According to PET-OMat-S (machine-learned potential), NiZnC₂O₆ [R3̄] has a shear modulus (Hill average) of 60.40 GPa, a Young's modulus (Hill average) of 155.4 GPa, an elastic constant C11 of 259.0 GPa, an elastic constant C12 of 91.95 GPa, an elastic constant C13 of 68.74 GPa and an elastic constant C33 of 155.1 GPa.
At the MACE-MPA-0 (machine-learned potential) level, Zn₂CdMgTe₄ [P4̄m2] shows a shear modulus (Hill average) of 15.14 GPa, a Young's modulus (Hill average) of 40.23 GPa, an elastic constant C11 of 64.30 GPa, an elastic constant C12 of 18.25 GPa, an elastic constant C13 of 33.53 GPa and an elastic constant C33 of 53.85 GPa.
At the MACE-MPA-0 (machine-learned potential) level, Hf₂SiN₄ [Fd3̄m] (keeping the Ge₂SiN₄ lattice) shows a shear modulus (Hill average) of 146.2 GPa, a Young's modulus (Hill average) of 400.4 GPa, an elastic constant C11 of 686.2 GPa, an elastic constant C12 of 426.0 GPa, an elastic constant C44 of 157.9 GPa and a Poisson's ratio (Hill average) of 0.370.
According to PET-OMat-S (machine-learned potential), Nb₂TiHfN₄ [P2/m] has a shear modulus (Hill average) of 115.8 GPa and a Young's modulus (Hill average) of 305.1 GPa.
According to rigid-ion Morse (force field), Zr₂SrBaO₆ [Pmm2] (remark: doubtful) has a shear modulus (Hill average) of 101.7 GPa, a Young's modulus (Hill average) of 257.0 GPa, an elastic constant C11 of 387.1 GPa, an elastic constant C12 of 78.60 GPa, an elastic constant C13 of 77.20 GPa and an elastic constant C33 of 387.8 GPa.
At the PET-OMAD-S (machine-learned potential) level, WSn2 [P6222] shows a shear modulus (Hill average) of 68.80 GPa, a Young's modulus (Hill average) of 178.4 GPa, an elastic constant C11 of 244.3 GPa, an elastic constant C12 of 85.90 GPa, an elastic constant C13 of 99.70 GPa and an elastic constant C33 of 259.3 GPa.
At the RPBE level, zincblende CdTe shows a shear modulus (Hill average) of 10.93 GPa, a Young's modulus (Hill average) of 29.06 GPa, an elastic constant C44 of 15.41 GPa, a transverse speed of sound in a polycrystal of 1.454 km/s and an elastic Debye temperature of 143.7 K. In the lab, it shows a shear modulus of 14.2 GPa, a Young's modulus of 36.5 GPa (polycrystal, 298 K, hot-pressed Irtran), a C44 of 20.95 GPa (zincblende, 77 K), a transverse speed of sound of 1.7 km/s (zincblende, 300 K) and a Debye temperature of 163 K (sphalerite, 0 K).
At the PET-OMat-S (machine-learned potential) level, GaYN₂ [P4/mmm] (keeping the YInN₂ lattice) shows a shear modulus (Hill average) of 81.44 GPa, a Young's modulus (Hill average) of 191.0 GPa, an elastic constant C11 of 236.9 GPa, an elastic constant C12 of -8.15 GPa, an elastic constant C13 of 60.97 GPa and an elastic constant C33 of 174.3 GPa.